Simulation summary

crystal  space group  method  cell volume per atom [Å³/atom]
Ga2 Pu1  P6/mmm  MACE-MPA-0 (machine-learned potential)  20.4
Ge1 S7 Se3 Ti4  P3m1  rev-vdW-DF2  19.9